| Crystal | Symmetry | Method | Remark | Result |
|---|---|---|---|---|
| MnHgSeTe | P3m1 | PET-OMat-S (machine-learned potential) | not the ground state | elastic constant C44 10.80 GPa; Poisson's ratio (Hill average) 0.359; longitudinal speed of sound in a polycrystal 2.964 km/s; transverse speed of sound in a polycrystal 1.392 km/s; elastic Debye temperature 148.4 K |
| CoNi3Pt2 | P3m1 | MACE-MPA-0 (machine-learned potential) | - | elastic constant C44 54.17 GPa; Poisson's ratio (Hill average) 0.344; longitudinal speed of sound in a polycrystal 4.887 km/s; transverse speed of sound in a polycrystal 2.385 km/s; elastic Debye temperature 339.8 K |
| ordered BeZnS0.5Te1.5 | P-4m2 | MACE-MPA-0 (machine-learned potential) | - | elastic constant C44 28.15 GPa; Poisson's ratio (Hill average) 0.315; longitudinal speed of sound in a polycrystal 4.232 km/s; transverse speed of sound in a polycrystal 2.201 km/s; elastic Debye temperature 255.3 K |
| ordered In0.4Sc0.2Al0.4N | R3m | MACE-MPA-0 (machine-learned potential) | - | elastic constant C44 49.38 GPa; Poisson's ratio (Hill average) 0.313; longitudinal speed of sound in a polycrystal 6.659 km/s; transverse speed of sound in a polycrystal 3.476 km/s; elastic Debye temperature 485.6 K |
| Ta8Ge3C | P422 | MACE-MPA-0 (machine-learned potential) | - | elastic constant C44 96.81 GPa; Poisson's ratio (Hill average) 0.317; longitudinal speed of sound in a polycrystal 4.881 km/s; transverse speed of sound in a polycrystal 2.525 km/s; elastic Debye temperature 333.9 K |
| LuGeTe3 | P-31m | SevenNet-0+D3(BJ) (machine-learned potential) | - | elastic constant C44 9.22 GPa; Poisson's ratio (Hill average) 0.333 |
| Ti2SiN | R-3m | PET-OMAD-S (machine-learned potential) | - | elastic constant C44 45.42 GPa; Poisson's ratio (Hill average) 0.336; longitudinal speed of sound in a polycrystal 7.562 km/s; transverse speed of sound in a polycrystal 3.759 km/s; elastic Debye temperature 546.4 K |
| Hf3S4Se2 | P31m | MACE-MPA-0+D3(BJ) (machine-learned potential) | - | elastic constant C44 9.67 GPa; Poisson's ratio (Hill average) 0.234 |
| ordered Cd0.2Zn0.8Se0.2Te0.8 | R3m | PET-MAD-S 1.6 (machine-learned potential) | - | elastic constant C44 19.33 GPa; Poisson's ratio (Hill average) 0.293; longitudinal speed of sound in a polycrystal 3.678 km/s; transverse speed of sound in a polycrystal 1.989 km/s; elastic Debye temperature 216.2 K |
| BaSrAuSb | F-43m | HSE06 | - | elastic constant C44 15.51 GPa; Poisson's ratio (Hill average) 0.260; longitudinal speed of sound in a polycrystal 3.017 km/s; transverse speed of sound in a polycrystal 1.719 km/s; elastic Debye temperature 177.0 K |
| B4PAsSb2 | I-42m | SevenNet-l3i5 (machine-learned potential) | - | elastic constant C44 93.08 GPa; Poisson's ratio (Hill average) 0.270; Vickers hardness (empirical estimate) 11.33 GPa; longitudinal speed of sound in a polycrystal 6.661 km/s; transverse speed of sound in a polycrystal 3.740 km/s; elastic Debye temperature 500.4 K |
| Li3BiS4 | I-42m | PET-MAD-S 1.6 (machine-learned potential) | - | elastic constant C44 20.33 GPa; Poisson's ratio (Hill average) 0.312; longitudinal speed of sound in a polycrystal 3.806 km/s; transverse speed of sound in a polycrystal 1.990 km/s; elastic Debye temperature 234.8 K |
| TaTiPd2 | P4mm | PET-MAD-S 1.6 (machine-learned potential) | - | elastic constant C44 93.78 GPa; Poisson's ratio (Hill average) 0.342; longitudinal speed of sound in a polycrystal 4.525 km/s; transverse speed of sound in a polycrystal 2.220 km/s; elastic Debye temperature 294.7 K |
| La2AuSi | Pmmm | MACE-MPA-0 (machine-learned potential) | doubtful: it relaxed to a cell whose proportions differ from the given one's by over 8% | elastic constant C44 19.28 GPa; Poisson's ratio (Hill average) 0.406; longitudinal speed of sound in a polycrystal 3.159 km/s; transverse speed of sound in a polycrystal 1.254 km/s; elastic Debye temperature 142.1 K |
| TaIr2Cu | P4/mmm | SevenNet-l3i5 (machine-learned potential) | - | elastic constant C44 89.84 GPa; Poisson's ratio (Hill average) 0.373; longitudinal speed of sound in a polycrystal 4.652 km/s; transverse speed of sound in a polycrystal 2.092 km/s; elastic Debye temperature 286.4 K |
| Li2CdI4 | I-42m | PET-OMat-S (machine-learned potential) | - | elastic constant C44 6.86 GPa; Poisson's ratio (Hill average) 0.274; longitudinal speed of sound in a polycrystal 1.918 km/s; transverse speed of sound in a polycrystal 1.069 km/s; elastic Debye temperature 104.5 K |
| Na2ScO6Cl | R-3 | MACE-MPA-0 (machine-learned potential) | - | elastic constant C44 62.95 GPa; Poisson's ratio (Hill average) 0.281; longitudinal speed of sound in a polycrystal 7.472 km/s; transverse speed of sound in a polycrystal 4.127 km/s; elastic Debye temperature 614.5 K |
| InZnGaAl2 | I4mm | PET-OMAD-S (machine-learned potential) | - | elastic constant C44 18.31 GPa; Poisson's ratio (Hill average) 0.359; longitudinal speed of sound in a polycrystal 4.015 km/s; transverse speed of sound in a polycrystal 1.884 km/s; elastic Debye temperature 236.8 K |
| ScRhZn2 | I4/mmm | PET-OMat-S (machine-learned potential) | - | elastic constant C44 78.63 GPa; Poisson's ratio (Hill average) 0.340; longitudinal speed of sound in a polycrystal 4.761 km/s; transverse speed of sound in a polycrystal 2.344 km/s; elastic Debye temperature 313.4 K |
| ordered PtS0.5Se0.5 | P-4m2 | PET-OMAD-S (machine-learned potential) | - | elastic constant C44 19.48 GPa; Poisson's ratio (Hill average) 0.404; longitudinal speed of sound in a polycrystal 3.726 km/s; transverse speed of sound in a polycrystal 1.495 km/s; elastic Debye temperature 186.5 K |
| Rh2NiIn4 | I4/mmm | SevenNet-0 (machine-learned potential) | - | elastic constant C44 31.38 GPa; Poisson's ratio (Hill average) 0.400; longitudinal speed of sound in a polycrystal 3.983 km/s; transverse speed of sound in a polycrystal 1.627 km/s; elastic Debye temperature 206.6 K |
| Cu3PtNi2 | P3m1 | EAM (force field) | - | elastic constant C44 47.10 GPa; Poisson's ratio (Hill average) 0.334; longitudinal speed of sound in a polycrystal 4.331 km/s; transverse speed of sound in a polycrystal 2.164 km/s; elastic Debye temperature 316.9 K |
| LaY2In | P4/mmm | PET-MAD-S 1.6 (machine-learned potential) | - | elastic constant C44 33.83 GPa; Poisson's ratio (Hill average) 0.312; longitudinal speed of sound in a polycrystal 3.358 km/s; transverse speed of sound in a polycrystal 1.755 km/s; elastic Debye temperature 185.5 K |
| LaPtSn2Si | I4mm | PET-OMat-S (machine-learned potential) | - | elastic constant C44 34.80 GPa; Poisson's ratio (Hill average) 0.332; longitudinal speed of sound in a polycrystal 3.870 km/s; transverse speed of sound in a polycrystal 1.942 km/s; elastic Debye temperature 227.1 K |